Computed values

r²SCAN gives iridium on the platinum site in Zn3Pt (I4/mmm) (substituted fraction x = 1/9) a unit-cell parameter a of 3.737 angstrom, a cell parameter along the c axis of 7.957 angstrom, an average nearest-neighbor distance at the 12-coordinate dopant site of 2.680 angstrom and a relative change in volume per atom of -0.258 %.

r2SCAN+D3(BJ)-ATM+SOC predicts that Al2Sc2La (P4/mbm) has a DOS near EF (about ±0.2 eV) of 0.833 states/eV per atom.

PBEsol predicts that a thin film exposing the (100) face of AgMgSr (≈8-Å-thick layer with the outermost Ag substituted by Cu, indices in the ordered crystal's lattice basis) (remark: doubtful) has a DOS near EF (about ±0.2 eV) of 0.579 states/eV per atom.

HISS gives a neutral vacancy on the rhodium sublattice in Ga2Rh3Ca (P6/mmm) (simulation box of 36 atoms) a DOS near EF (about ±0.4 eV) of 0.373 states/eV per atom.

r²SCAN predicts that neutral gold on the indium site (site 4 of 4) in Sn2In6AgAu7 (Pmm2) (simulation box of 32 atoms) has a DOS near EF (about ±0.4 eV) of 0.316 states/eV per atom.

r²SCAN predicts that CoFe6 (I4/mmm) has a V/N of 12 Å^3/atom.

EAM (force field) gives Au3Pd3Mg (P6_3/m) (remark: without LO-TO splitting) a highest-frequency Γ mode without LO–TO splitting of 327 1/cm.

PET-OMat-S (machine-learned potential) gives a neutral vacancy on the manganese sublattice in MnCu4Se4 (I-42m) (36 atoms per supercell, pure elements as reference) a defect formation enthalpy ΔHf of 1.0 eV.

r2SCAN+SOC gives PdAsS(001) surface (P2_13) (t_film = 5.9 Å) (remark: doubtful: it includes the strain energy of another functional's geometry) a specific surface energy of 0.5 J/m2.

r2SCAN+SOC predicts that AgAu4Pt(110) surface (Cmc2_1) (t_film = 8.4 Å) (remark: doubtful: it includes the strain energy of another functional's geometry) has a specific surface energy of 1.2 J/m2.

SCAN predicts that RbO4Br(100) surface (Pnma) (t_film = 14.1 Å) has a calculated smallest direct gap of 4.084 eV.

rev-vdW-DF2 gives Sn2Al2Si2O11 (P-1) a harmonic mean of the directional hole effective masses of 3.200 m₀.

HSE03+SOC gives Al2NiTa(110) surface (P4/mmm) (t_film = 6.0 Å) a work function φ of 4.5 eV.

r2SCAN+SOC predicts that TaBa2S2Se2 (I4/mmm) has a DOS near EF (about ±0.2 eV) of 0.459 states/eV per atom.

HSE06 predicts that CoTa2Si2 (C2/m) (remark: doubtful: it includes the strain energy of another functional's geometry) has a formation enthalpy of -0.6 eV per atom.

PBEsol predicts that Pd6Ca2Si(0001) surface (R-3m) (t_film = 5.0 Å) has a DOS near EF (about ±0.2 eV) of 0.250 states/eV per atom.